First-principles data

Crystal  System  Functional  Remark  Removal energy (at the easiest site found, with any ligands taken from the surface) [eV]
hydroxylated monoclinic ZrO2 (001) surface with 7.5 bridging OH/nm², after uptake of 5.6 HF/nm²  removal of one surface atom as ZrF4(g), surface area of 1.07 nm² per cell  RPBE//r2SCAN+rVV10  not checked against measurements; a lower structure may exist; a rebuilt layer, which a real surface needn't reach; an upper bound  2.79
initially bare Nb(110), after adsorbing 9.8 F per nm²  removal of one surface atom as NbF3(g), 0.92 nm² cell  r2SCAN+rVV10  not checked against measurements; an upper bound  8.04
I adsorbed on clean Rh(111), coverage 12.1 nm⁻²  removal of one surface atom as RhI3(g), surface area of 0.75 nm² per cell  r2SCAN+rVV10  not checked against measurements; a rebuilt layer, which a real surface needn't reach; an upper bound; r2SCAN+rVV10's magnetism here may be an artefact  2.91
α-quartz SiO2(10-10) with 7.6 vicinal silanols per nm², after replacing 5.3 OH per nm² by Cl  removal of one surface atom as SiCl4(g), surface area of 1.31 nm² per cell  RPBE//r2SCAN+rVV10  not checked against measurements; an upper bound  5.11
Cl adsorbed on clean Ru(10-10), coverage 6.5 nm⁻²  removal of one surface atom as Ru(g), surface area of 0.92 nm² per cell  r2SCAN+rVV10  not checked against measurements; an upper bound; its electronic state is in doubt; r2SCAN+rVV10's magnetism here may be an artefact  7.57
initially clean TiO2-terminated tetragonal SrTiO3(001) slab with 14.9 HF per square nanometre adsorbed  removal of one surface atom as SrF2(g), surface area of 1.21 nm² per cell  RPBE//r2SCAN+rVV10  not checked against measurements; a rebuilt layer, which a real surface needn't reach; an upper bound  3.61
initially bare 4H-SiC(11-20), after adsorbing 22.4 O per nm²  removal of one surface atom as Si(g), 1.07 nm² cell  r2SCAN+rVV10  not checked against measurements; a lower structure may exist; a rebuilt layer, which a real surface needn't reach; an upper bound  10.70
Ge(110), with one H on each top Ge atom, after adsorbing 0.7 HCl per nm²  removal of one surface atom as GeCl(g), 1.36 nm² cell  HSE06//r2SCAN+rVV10  not checked against measurements; a rebuilt layer, which a real surface needn't reach; an upper bound  4.34
clean (001) surface of anatase TiO2 with 3.1 O nm⁻² exchanged for F at a ratio of 2 F per O  removal of one surface atom as TiF4(g), surface area of 1.28 nm² per cell  RPBE//r2SCAN+rVV10  not checked against measurements; an upper bound; the starting surface has a lower form  2.72
diamond(100)(2×1) + 7.9 O/nm², adsorbed on the bare symmetric-dimer surface  removal of one surface atom as CO2(g), surface area of 1.01 nm² per cell  HSE06//r2SCAN+rVV10  not checked against measurements; a rebuilt layer, which a real surface needn't reach; an upper bound; r2SCAN+rVV10's magnetism here may be an artefact  1.32
clean (2×2) adatom-reconstructed Si(111) surface, with rest atoms, after uptake of 7.8 I atoms/nm²  removal of one surface atom as SiI2(g), surface area of 1.53 nm² per cell  r2SCAN+rVV10  not checked against measurements; a rebuilt layer, which a real surface needn't reach; an upper bound  2.34
initially bare NbN(100), after replacing 10.3 N per nm² by O  removal of one surface atom as Nb(g), 0.78 nm² cell  r2SCAN+rVV10  not checked against measurements; a rebuilt layer, which a real surface needn't reach; an upper bound  7.96
initially bare Ta(110), after adsorbing 6.5 O per nm²  removal of one surface atom as Ta(g), 0.92 nm² cell  rev-vdW-DF2//r2SCAN+rVV10  not checked against measurements; an upper bound  8.77
CoSi2(111) with an Si-Co-Si surface trilayer, originally bare, with an adsorbed O density of 3.6 atoms nm⁻²  removal of one surface atom as SiO(g), surface area of 1.10 nm² per cell  rev-vdW-DF2//r2SCAN+rVV10  not checked against measurements; a rebuilt layer, which a real surface needn't reach; an upper bound  4.18
Br adsorbed on clean Al(100), coverage 3.1 nm⁻²  removal of one surface atom as AlBr3(g), surface area of 1.27 nm² per cell  rev-vdW-DF2//r2SCAN+rVV10  not checked against measurements; a rebuilt layer, which a real surface needn't reach; an upper bound  1.59
ZrN(100) slab, initially bare, with Br surface coverage of 7.2 atoms per square nanometre  removal of one surface atom as ZrBr4(g), surface area of 0.84 nm² per cell  rev-vdW-DF2//r2SCAN+rVV10  not checked against measurements; an upper bound  4.61
initially bare Pd(100), after adsorbing 13.2 Cl per nm²  removal of one surface atom as PdCl2(g), 1.21 nm² cell  r2SCAN+rVV10  not checked against measurements; a rebuilt layer, which a real surface needn't reach; an upper bound; its electronic state is in doubt; r2SCAN+rVV10's magnetism here may be an artefact  3.13
rearranged form of bare C54-TiSi2(001), after adsorbing 11.5 S per nm²  removal of one surface atom as Ti(g), surface area of 1.57 nm² per cell  rev-vdW-DF2//r2SCAN+rVV10  not checked against measurements; a rebuilt layer, which a real surface needn't reach; an upper bound  7.55
Si0.5Ge0.5(100) with the buckled-dimer p(2×2) reconstruction, originally bare, with an adsorbed O density of 3.3 atoms nm⁻²  removal of one surface atom as SiO(g), surface area of 1.23 nm² per cell  HSE06//r2SCAN+rVV10  not checked against measurements; a rebuilt layer, which a real surface needn't reach; an upper bound; one random arrangement of the alloy  3.51
GaN(10-10) passivated by one NH2 on each outermost Ga and one H on each outermost N, with 1.0 HF per nm² adsorbed  removal of one surface atom as NH3(g), surface area of 0.99 nm² per cell  RPBE//r2SCAN+rVV10  not checked against measurements; an upper bound  -0.04
restructured bare (0001) surface of β-Si3N4 following adsorption of 4.7 molecules of HF per square nanometer  removal of one surface atom as SiF4(g), surface area of 1.50 nm² per cell  HSE06//r2SCAN+rVV10  not checked against measurements; a rebuilt layer, which a real surface needn't reach; an upper bound  8.83
GaAs(110) slab, initially bare, with F surface coverage of 8.9 atoms per square nanometre  removal of one surface atom as GaF2(g), surface area of 1.35 nm² per cell  rev-vdW-DF2//r2SCAN+rVV10  not checked against measurements; a rebuilt layer, which a real surface needn't reach; an upper bound  3.34
hydroxylated rutile SnO2 (110) surface (4.7 terminal OH/nm², 4.7 bridging OH/nm²) after Br substitution of 7.0 OH/nm²  removal of one surface atom as SnBr4(g), surface area of 1.29 nm² per cell  r2SCAN+rVV10  not checked against measurements; an upper bound; sensitive to the slab's thickness  5.31
AlN(0001) with 4.0 × 10¹⁴ HF/cm² adsorbed on an initial termination of 75% Al–OH and 25% Al–H2O  removal of one surface atom as AlF3(g), surface area of 1.00 nm² per cell  rev-vdW-DF2//r2SCAN+rVV10  not checked against measurements; a rebuilt layer, which a real surface needn't reach; an upper bound; the polar slab has an unscreened field; the starting surface has a lower form  5.75